Computed values

An In atom (neighbours O at 2.10, 2.12, 2.19, 2.22 and 2.26 Å; H at 2.01 Å; nearest metal Zn at 3.03 Å; 2.01 Å from the defect) at interstitial H (charge 0; as H on metal; nearest metals In at 2.0 Å, In at 2.2 Å, Ga at 2.3 Å, In at 2.5 Å and In at 3.3 Å) in amorphous InGaZnO_x (In/Ga/Zn molar ratio 4/2/3) was studied in r²SCAN (remark: a learned potential made the glass; this method's Ga and In couplings were 30 to 70% too small in two measured radicals; the isotropic part lacks core polarization; this form is never the stable one in HSE06), where its ¹¹⁵In isotropic hyperfine coupling constant equals -49.1 MHz, its smallest-magnitude eigenvalue of the In-115 hyperfine matrix equals 5.0 MHz, its A_mid(¹¹⁵In) (hyperfine principal value of intermediate magnitude) equals -75.5 MHz and its A_max(¹¹⁵In) (hyperfine principal value of largest magnitude) equals -76.9 MHz.
The metal with the most spin at an O vacancy (charge +1) in amorphous InGaZnO4 of low density (4.75 g/cm³) was studied in LAK on r2SCAN geometries (remark: not checked against measurements; a learned potential made the glass; the isotropic part lacks core polarization; such forms are almost never the stable ones; some sites may ionize in a larger cell), where its isotropic ¹¹⁵In hyperfine coupling (mean over 20 sites where that is In) equals 3281 MHz, its minimum isotropic ¹¹⁵In hyperfine coupling constant among 20 sites where that atom is In equals 1400 MHz, its isotropic part of the ¹¹⁵In hyperfine tensor (highest across 20 sites where the atom concerned is In) equals 6823 MHz, its scatter (1σ) of the isotropic ¹¹⁵In hyperfine coupling (over 20 sites where that is In) equals 1494 MHz, its isotropic ¹¹⁵In hyperfine coupling (mean over the 6 sites where it's bonded to 3 O) equals 4167 MHz and its isotropic ¹¹⁵In hyperfine coupling (mean over the 12 sites where it's bonded to 4 O) equals 2819 MHz.
An In atom (neighbours O at 2.06, 2.08, 2.11 and 2.16 Å; nearest metal In at 3.32 Å; 4.98 Å from the defect) at an O vacancy (charge +1; the missing O was bonded to 4 In; nearest metals In at 2.0 Å, In at 2.2 Å, In at 2.3 Å, In at 2.7 Å and In at 3.4 Å) in glassy In2O3 was studied in HSE06 on r2SCAN geometries (remark: not checked against measurements; a learned potential made the glass; it may ionize in a larger cell; this method's Ga and In couplings were 30 to 70% too small in two measured radicals; the isotropic part lacks core polarization; this form is never the stable one in HSE06), where its ¹¹⁵In isotropic hyperfine coupling constant equals 141 MHz, its smallest-magnitude eigenvalue of the In-115 hyperfine matrix equals 138 MHz, its A_mid(¹¹⁵In) (hyperfine principal value of intermediate magnitude) equals 139 MHz and its A_max(¹¹⁵In) (hyperfine principal value of largest magnitude) equals 146 MHz.
An In atom (neighbours O at 2.10, 2.18, 2.19, 2.20, 2.24 and 2.35 Å; nearest metal In at 3.12 Å; 2.69 Å from the defect) at interstitial H (charge 0; as H on metal; nearest metals Zn at 1.8 Å, In at 2.0 Å, In at 2.7 Å, Zn at 2.9 Å and Zn at 3.6 Å) in amorphous InGaZnO_x (In/Ga/Zn molar ratio 5/1/3) was studied in HSE06 on r2SCAN geometries (remark: a learned potential made the glass; the structure isn't a minimum in HSE06; this method's Ga and In couplings were 30 to 70% too small in two measured radicals; the isotropic part lacks core polarization; this form is never the stable one in HSE06), where its ¹¹⁵In isotropic hyperfine coupling constant equals -59.5 MHz, its smallest-magnitude eigenvalue of the In-115 hyperfine matrix equals -58.1 MHz, its A_mid(¹¹⁵In) (hyperfine principal value of intermediate magnitude) equals -59.5 MHz and its A_max(¹¹⁵In) (hyperfine principal value of largest magnitude) equals -60.9 MHz.
An In atom (neighbours O at 2.07, 2.15, 2.21, 2.23 and 2.24 Å; nearest metal Zn at 3.16 Å; 5.44 Å from the defect) at an O vacancy (charge +1; the missing O was bonded to 1 In, 1 Ga and 1 Zn; nearest metals In at 2.3 Å, Zn at 2.3 Å, Ga at 2.6 Å, Zn at 3.2 Å and Ga at 3.6 Å) in amorphous In-Ga-Zn oxide (In:Ga:Zn = 1:3:2) was studied in r²SCAN (remark: not checked against measurements; a learned potential made the glass; it may ionize in a larger cell; this method's Ga and In couplings were 30 to 70% too small in two measured radicals; the isotropic part lacks core polarization; this form is never the stable one in HSE06), where its ¹¹⁵In isotropic hyperfine coupling constant equals 106 MHz, its smallest-magnitude eigenvalue of the In-115 hyperfine matrix equals 105 MHz, its A_mid(¹¹⁵In) (hyperfine principal value of intermediate magnitude) equals 106 MHz and its A_max(¹¹⁵In) (hyperfine principal value of largest magnitude) equals 107 MHz.
An In atom (neighbours O at 2.06, 2.10, 2.12, 2.27 and 2.42 Å; nearest metal In at 3.24 Å; 2.0 Å from the defect) at an O vacancy (charge +1; the missing O was bonded to 3 In; nearest metals In at 1.9 Å, In at 2.0 Å, In at 2.1 Å, In at 3.5 Å and In at 3.8 Å) in amorphous ternary oxide containing indium and zinc in a mole ratio of 5 to 1 was studied in LAK on r2SCAN geometries (remark: not checked against measurements; a learned potential made the glass; it may ionize in a larger cell; the isotropic part lacks core polarization; this form is never the stable one in HSE06), where its ¹¹⁵In isotropic hyperfine coupling constant equals 901 MHz, its smallest-magnitude eigenvalue of the In-115 hyperfine matrix equals 865 MHz, its A_mid(¹¹⁵In) (hyperfine principal value of intermediate magnitude) equals 868 MHz and its A_max(¹¹⁵In) (hyperfine principal value of largest magnitude) equals 970 MHz.
An In atom (neighbours O at 2.07, 2.08, 2.10 and 2.26 Å; nearest metal Zn at 2.98 Å; 2.16 Å from the defect) at an O vacancy (charge +1; the missing O was bonded to 3 In; nearest metals In at 1.9 Å, In at 2.2 Å, In at 2.9 Å, Zn at 3.1 Å and Zn at 3.2 Å) in amorphous ternary oxide containing indium and zinc in a mole ratio of 1 to 5 was studied in r²SCAN (remark: not checked against measurements; a learned potential made the glass; it may ionize in a larger cell; this method's Ga and In couplings were 30 to 70% too small in two measured radicals; the isotropic part lacks core polarization; this form is never the stable one in HSE06), where its ¹¹⁵In isotropic hyperfine coupling constant equals 986 MHz, its smallest-magnitude eigenvalue of the In-115 hyperfine matrix equals 940 MHz, its A_mid(¹¹⁵In) (hyperfine principal value of intermediate magnitude) equals 946 MHz and its A_max(¹¹⁵In) (hyperfine principal value of largest magnitude) equals 1073 MHz.
Within r²SCAN, an In atom (neighbours O at 2.02, 2.12, 2.14 and 2.39 Å; nearest metal Zn at 2.93 Å; 1.66 Å from the defect) with the most spin in its sphere at an O vacancy (charge +1; the missing O was bonded to 2 In and 2 Zn; nearest metals In at 1.7 Å, In at 2.1 Å, Zn at 2.4 Å, Zn at 2.7 Å and Zn at 2.9 Å) in amorphous InGaZnO_x (In/Ga/Zn molar ratio 5/1/6) (remark: not checked against measurements; a learned potential made the glass; it may ionize in a larger cell; this method's Ga and In couplings were 30 to 70% too small in two measured radicals; the isotropic part lacks core polarization; this form is never the stable one in HSE06) is found to have a ¹¹⁵In isotropic hyperfine coupling constant of 3127 MHz, a smallest-magnitude eigenvalue of the In-115 hyperfine matrix of 3051 MHz, an A_mid(¹¹⁵In) (hyperfine principal value of intermediate magnitude) of 3054 MHz and an A_max(¹¹⁵In) (hyperfine principal value of largest magnitude) of 3276 MHz.
Within LAK on r2SCAN geometries, an In atom (neighbours O at 2.05, 2.09, 2.12, 2.32, 2.38 and 2.48 Å; nearest metal Zn at 3.13 Å; 4.02 Å from the defect) at an O vacancy (charge +1; the missing O was bonded to 1 In, 1 Ga and 2 Zn; nearest metals Ga at 1.8 Å, In at 2.0 Å, Zn at 2.6 Å, Zn at 2.8 Å and Zn at 2.9 Å) in amorphous In-Ga-Zn oxide (In:Ga:Zn = 3:1:2) (remark: not checked against measurements; a learned potential made the glass; the structure isn't a minimum in HSE06; the isotropic part lacks core polarization; this form is never the stable one in HSE06) is found to have a ¹¹⁵In isotropic hyperfine coupling constant of 66.5 MHz, a smallest-magnitude eigenvalue of the In-115 hyperfine matrix of 61.4 MHz, an A_mid(¹¹⁵In) (hyperfine principal value of intermediate magnitude) of 62.8 MHz and an A_max(¹¹⁵In) (hyperfine principal value of largest magnitude) of 75.3 MHz.
An In atom (neighbours O at 2.02, 2.07 and 2.16 Å; nearest metal In at 3.12 Å; 2.83 Å from the defect) with the most spin in its sphere at interstitial H (charge 0; as a hydroxyl; nearest metals Ga at 2.4 Å, Ga at 2.6 Å, In at 2.7 Å, In at 2.8 Å and Ga at 2.8 Å) in amorphous In-Ga oxide (In:Ga = 1:1) was studied in LAK on r2SCAN geometries (remark: not checked against measurements; a learned potential made the glass; the isotropic part lacks core polarization; this form is never the stable one in HSE06), where its ¹¹⁵In isotropic hyperfine coupling constant equals 4836 MHz, its smallest-magnitude eigenvalue of the In-115 hyperfine matrix equals 4714 MHz, its A_mid(¹¹⁵In) (hyperfine principal value of intermediate magnitude) equals 4719 MHz and its A_max(¹¹⁵In) (hyperfine principal value of largest magnitude) equals 5074 MHz.
Within LAK on r2SCAN geometries, an In atom (neighbours O at 2.09, 2.11, 2.16, 2.17 and 2.58 Å; nearest metal In at 2.90 Å; 3.7 Å from the defect) at an O vacancy holding one H (charge 0; as H on metal; the missing O was bonded to 2 In and 2 Ga; nearest metals Ga at 2.0 Å, In at 2.3 Å, Ga at 2.4 Å, In at 2.4 Å and Ga at 3.4 Å) in amorphous ternary oxide containing indium and gallium in a mole ratio of 3 to 1 (remark: not checked against measurements; a learned potential made the glass; it may ionize in a larger cell; the isotropic part lacks core polarization; this form is never the stable one in HSE06) is found to have a ¹¹⁵In isotropic hyperfine coupling constant of 1236 MHz, a smallest-magnitude eigenvalue of the In-115 hyperfine matrix of 1178 MHz, an A_mid(¹¹⁵In) (hyperfine principal value of intermediate magnitude) of 1181 MHz and an A_max(¹¹⁵In) (hyperfine principal value of largest magnitude) of 1350 MHz.
An In atom (neighbours O at 2.10, 2.16, 2.21, 2.22, 2.25 and 2.34 Å; nearest metal Zn at 2.92 Å; 2.89 Å from the defect) at interstitial H (charge 0; as H on metal; nearest metals Zn at 1.7 Å, Ga at 2.5 Å, Ga at 2.8 Å, Ga at 2.9 Å and In at 2.9 Å) in amorphous InGaZnO_x (In/Ga/Zn molar ratio 1/2/1) was studied in r²SCAN (remark: a learned potential made the glass; this method's Ga and In couplings were 30 to 70% too small in two measured radicals; the isotropic part lacks core polarization; this form is never the stable one in HSE06), where its ¹¹⁵In isotropic hyperfine coupling constant equals -27.0 MHz, its smallest-magnitude eigenvalue of the In-115 hyperfine matrix equals -25.8 MHz, its A_mid(¹¹⁵In) (hyperfine principal value of intermediate magnitude) equals -26.8 MHz and its A_max(¹¹⁵In) (hyperfine principal value of largest magnitude) equals -28.4 MHz.